methylated amorphous SiO<sub>2</sub> as a model for SiOCH, with 2.8 Si–CH<sub>3</sub> nm⁻² and 1.4 OH nm⁻², reaction OH* + CF3COOH → O2CCF3* + H2O, A = 1.45 nm² per cell; rev-vdW-DF2//r²SCAN+rVV10 (remark: not checked against measurements; one patch of a glass that a learned potential made; the slab may have a lower form); energy change of reaction from isolated reactants to adsorbed products -0.30 eV; reaction energy from the separated reactants to the separated products 0.03 eV; desorption energy of the gaseous by-product 0.33 eV
bare Cu(111), reaction [CH3O3S]* + HfCl4 → Cl* + [CH3O3S]HfCl3* at a full inhibitor layer of methanesulfonic acid (bound by MeSO3H → CH3SO3* + ½ H2; 5.4 per nm²), 1.48 nm² cell; rev-vdW-DF2//r²SCAN+rVV10 (remark: not checked against measurements; the reference layer relaxed to a lower form); energy of the transition state with respect to the separated reactants 0.44 eV; activation barrier relative to the adsorbed state 1.35 eV; energy change of reaction from isolated reactants to adsorbed products -1.39 eV
polar orthorhombic (Pca21) Hf<sub>0.5</sub>Zr<sub>0.5</sub>O<sub>2</sub> with Gd on 12.5% of the cation sites and compensating vacancies on 3.12% of the O sites, stress-free, one Hf<sub>14</sub>Zr<sub>14</sub>Gd<sub>4</sub>O<sub>62</sub> SQS, monodomain, 1 = long axis, 3 = polarization direction with fluorite as the nonpolar reference; r²SCAN+rVV10 (remark: not checked against measurements); elastic stiffness coefficient c11 (Voigt notation) 331 GPa; elastic stiffness coefficient c22 (Voigt notation) 375 GPa; elastic stiffness coefficient c33 (Voigt notation) 378 GPa; elastic stiffness coefficient c23 (Voigt notation) 132 GPa; elastic stiffness coefficient c13 (Voigt notation) 117 GPa; elastic stiffness coefficient c12 (Voigt notation) 146 GPa
hydroxylated alpha-phase Al<sub>2</sub>O<sub>3</sub> (0001) with 15.3 × 10¹⁴ bridging OH groups per cm², C atom (in C4H10Ga; bonded to 3 H and C; one of 2 alike) of the adsorbed product of the step O-H* + GaEt3 → O-GaEt2* + C2H6, adsorbate coverage of 0.73 per nm²; r²SCAN+rVV10 (remark: the product may have lower forms); shortest C–H bond length 1.09 Å; max. C-H bond distance 1.10 Å; bond distance R(C–C) 1.53 Å; vertical offset Δz from the highest non-H atom of the pre-adsorption surface 3.1 Å
a-InGaZnO<sub>4</sub> (cooling rate 3 K/ps), O atom (bonded to 1 Ga and 2 Zn; 3.60 Å from the defect) at an O vacancy holding one H (charge +1; as H on metal; the missing O was bonded to 3 In and 1 Zn; nearest metals In at 2.1 Å, In at 2.1 Å, In at 2.5 Å, Zn at 2.7 Å and Ga at 3.1 Å); LAK on r²SCAN geometries (remark: such values missed their lab check; a learned potential made the glass); ¹⁷O quadrupolar coupling constant C_Q 4.70 MHz
gas-phase dissociative ionization e⁻ + Hdmamp → (CH3)2NCHC(CH3)2OH + H⁺ + 2 e⁻, parent molecule: 1-dimethylamino-2-methyl-2-propanol; PBE0-D3(BJ)//ωB97X-D3(BJ); thermochemical threshold at 0 K 17.37 eV
OSG (SiCOH) with one methyl group per Si atom (modeled as Si<sub>22</sub>C<sub>22</sub>O<sub>33</sub>H<sub>66</sub>), reaction Si-O + NH3 → Si-NH2 + H-O of one molecule with one Si-O bond, representative scissile bond of 1.63 Å, attacked Si center bearing 3 O and 1 C, departing O 2-fold coordinated by Si with a bond angle of 133°; rev-vdW-DF2 on r²SCAN+rVV10 geometries (remark: barely checked against measurements; the glass is a bond-switching model; probably about 0.2 eV too low, to judge by coupled cluster on molecules); relative TS energy ΔE<sub>TS</sub> (w.r.t. the gas-phase reactant and guest-free glass) 1.45 eV; reaction barrier measured from the molecule's most stable state beside the bond 1.51 eV
substitutional copper on an tantalum site in a-Ta<sub>50</sub>Si<sub>20</sub>N<sub>30</sub>, averaged over the different sites; RPBE on r²SCAN geometries (remark: not checked against measurements; a learned potential made the glass; some hops end in hardly any well; sites were chosen for an easy hop of the host's atom); jump barrier into an adjacent tantalum vacancy 0.39 eV; ΔE<sub>a</sub> vs Ta self-diffusion, vacancy hop (barrier difference − binding) -1.38 eV
cubic scandium rhodium boride (ScRh<sub>3</sub>B) in Pm-3m, cell and coordinates from the r²SCAN meta-GGA; PBEsol + Boltzmann transport with a constant mean free path (remark: the same calculation in r2SCAN missed its lab check); apparent carrier concentration from the magnitude of the mean Hall coefficient at 295 K 4.90 ×10²² cm⁻³; ratio of Hall mobility to mean free path (in nm) at 295 K 1.05 cm²/(V s)
elementary step cyclo[CH(SiI<sub>2</sub>)CHCHCHCH]* → c-C5H5* + SiI<sub>2</sub>* on the silicon-terminated tetragonal MoSi<sub>2</sub>(112) surface; RPBE//rev-vdW-DF2 (remark: the surface itself rearranges); activation energy from the adsorbed reactant 0.98 eV
a-InGaZnO (In:Ga:Zn = 2:2:1), O atom (of a hydroxyl; neighbours In at 2.20 Å (which has 5 O), In at 2.32 Å (4 O), In at 2.33 Å (6 O); H at 1.021 Å; 1.02 Å from the defect) at interstitial H (charge -1; as a hydroxyl; nearest metals In at 2.5 Å, In at 2.7 Å, Ga at 2.8 Å, In at 2.8 Å and In at 2.9 Å); LAK on r²SCAN geometries (remark: such values missed their lab check; a learned potential made the glass; metals trap two of the electrons, and in HSE06 such forms are almost never as stable as charge +1; the sign means little, as η is near 1); ¹⁷O quadrupolar coupling constant C_Q -3.18 MHz; η (EFG) 0.95
Ni2CuSn in Fm-3m, r2SCAN structure; LAK (remark: the lattice has imaginary phonons at 295 K in one or more functionals); v<sub>F</sub> (Fermi-surface average) 6.77 ×10⁵ m/s
reaction IrH(PF3)4(g) + 9/2 H2O2(g) → Ir(s) + 4 POF3(g) + 5 H2O(g); r²SCAN+rVV10//rev-vdW-DF2 (remark: this method missed its lab check, putting depositions too far uphill); reaction energy (electronic) -15.87 eV; free energy change of the reaction at 200 °C, 1 bar of each gas -18.11 eV; free energy change of the reaction at 300 °C, 1 bar of each gas -18.55 eV; free energy change of the reaction at 400 °C, 1 bar of each gas -18.98 eV
uncovered (-111) face of ZrO<sub>2</sub> in the monoclinic phase, recoil ejection of O from the surface, one trajectory with 10.53 eV imparted along the outward normal to O lying 0.45 Å below the uppermost atom and held to the surface by 3 O-Zr bonds, 1.33 nm² surface cell at 0 K; r²SCAN molecular dynamics; atomic-sphere magnetic moment of the O at t = 4.86 fs 0.00 Bohr magnetons; atomic-sphere magnetic moment of the O at t = 10.25 fs 0.00 Bohr magnetons; atomic-sphere magnetic moment of the O at t = 15.64 fs 0.00 Bohr magnetons; atomic-sphere magnetic moment of the O at t = 23.83 fs 0.98 Bohr magnetons; atomic-sphere magnetic moment of the O at t = 33.71 fs 1.08 Bohr magnetons; atomic-sphere magnetic moment of the O at t = 43.21 fs 1.17 Bohr magnetons
reaction of adsorbed cyclo[C(CH<sub>2</sub>)CHCHCHCH] with adsorbed O to adsorbed cyclo[C(CH)CHCHCHCH] and OH on Ru(0001); rev-vdW-DF2; TS C···H distance (bond cleavage) 1.51 Å; H-O bond length in the transition state (forming bond) 1.24 Å; rigid-slab imaginary frequency at the first-order saddle point, given as a positive number 1522 cm^-1; Bader charge on the adsorbate in the transition state (net) -1.25 e; ZPE(TS) − ZPE(reactant state) -0.19 eV
orthorhombic titanium disilicide in Fddd, chlorine trapped by the titanium vacancy, Cl coordinated by 4 Ti and 6 Si, one Si displaced from its site onto the Ti sublattice, vacancy formation energy included, Cl from HCl with H<sub>2</sub> as by-product, removed Ti referenced to elemental Ti; RPBE on rescaled r²SCAN geometries (remark: not checked against measurements); dissolution energy neglecting zero-point vibrations 5.93 eV; zero-point-corrected dissolution energy (zero-point term from r²SCAN) 5.93 eV
hfac ligand decomposition on Rh(211) (hfac* → CF<sub>3</sub>C(O)CC(CF<sub>3</sub>)O* + H*), hfac: hexafluoroacetylacetonate; rev-vdW-DF2; TS C···H distance (bond cleavage) 1.49 Å; rigid-slab imaginary frequency at the first-order saddle point, given as a positive number 789 cm^-1; Bader charge on the adsorbate in the transition state (net) -0.75 e; ZPE(TS) − ZPE(reactant state) -0.16 eV
Ti on the Co site at the Σ11 (113)[1-10] symmetric tilt grain boundary of fluorite-structured CoSi<sub>2</sub>, solute coverage 1.07 atoms/nm²; LAK + Landauer transport (remark: the same calculation in r2SCAN missed its lab check on pure metals' clean boundaries; may not be converged); increase in resistance-area product over the clean boundary -0.17 fΩ m²; resistance–area product (RA) 1.89 fΩ m²; average reflection probability R 60.1 %; ballistic Landauer conductance per unit area 0.3171 ×10¹⁵ S/m²
Sc-doped rocksalt GaN with 58.3% of the cation sites substituted, unstressed, disorder represented by a single Sc<sub>28</sub>Ga<sub>20</sub>N<sub>48</sub> quasirandom cell; HSE06 on r²SCAN+rVV10 geometries (remark: the same calculation in r2SCAN+rVV10 missed its lab check); ΔE relative to wurtzite 82.9 meV per formula unit
hexagonal silicon carbide in P6<sub>3</sub>mc, 4H polytype, pure shear stress on the (0001) plane in the [1-100] direction; PBEsol; τ<sub>true</sub>(γ = 21%) 26.4 GPa; τ<sub>true</sub>(γ = 24.5%) 28.3 GPa; τ<sub>true</sub>(γ = 28%) 28.6 GPa
La–Y co-doped polar o-phase Hf<sub>0.5</sub>Zr<sub>0.5</sub>O<sub>2</sub> (Pca2_1) with La on 6.25% and Y on 6.25% of cation sites, compensated by vacancies on 3.12% of O sites, unstressed, disorder represented by a single Hf<sub>14</sub>Zr<sub>14</sub>La<sub>2</sub>Y<sub>2</sub>O<sub>62</sub> quasirandom cell; r2SCAN (remark: not checked against measurements); lattice parameter a 5.290 Å; lattice parameter b 5.108 Å; c-axis lattice constant 5.163 Å
bare Mo(110), Cl atom (bonded to Si, and to Mo of the surface; one of 3 alike) of intact adsorbed SiCl4, coverage 0.89 per nm²; PBEsol ΔSCF on r²SCAN+rVV10 geometries (remark: its lab check passed, but had no case like this; at best metastable, as a reacted form is lower); Cl 2p3/2 core-electron binding energy (CEBE) from E<sub>F</sub> on a scale anchored to one measured line 200.69 eV
N2 adsorbed on hydroxylated wurtzite ZnO(10-10), with 3.0 terminal OH, 3.0 bridging OH and 3.0 H2O per nm², coverage 0.75 per nm², intact; rev-vdW-DF2//r²SCAN+rVV10 (remark: not checked against measurements); adsorption energy (negative if bound) -0.13 eV
gas-phase dissociation MgCl(NHMe) → Mg(NHMe) + Cl; ωB97M-V//ωB97X-D3(BJ) (remark: not checked against measurements); D_0 4.93 eV